Calculated properties

- reaction MoH2(EtCp)2* → MoH(EtCp)2* + H* on Mo(110) precovered with 9.1 O per nm², 1.75 nm² cell: rev-vdW-DF2 Mo-H distance in the transition state (breaking bond) 2.22 Å, magnitude of the transition state's imaginary frequency (rigid slab) 461 cm-1, net Bader charge on the adsorbate in the transition state -1.17 e, zero-point correction to the forward barrier -0.04 eV